Calculated properties

We ran DFT-LDA on the (310) surface of Hf4TaN4 in I4/m and found that its workfunction is 3.07 eV.

We ran r2SCAN meta-GGA on the (211) surface of Nb6GeSb in Pm-3 and found that its surface energy per unit area is 1.98 J/m².

When Ag(AsF6)F in Pnma is calculated with r2SCAN+rVV10, the site magnetic moment (max.) is 0.48 μB, the magnetization is 0.00 T and the energy change from FM to the most stable non-FM ordering is -62 meV per magnetic atom.

We ran G0W0@r2SCAN (with r2SCAN's spin-orbit coupling added) on alpha-SSn and found that its calculated lowest direct G₀W₀ quasiparticle gap including SOC is 1.67 eV and its smallest vertical gap minus band gap by single-shot GW including spin-orbit effects is 0.31 eV.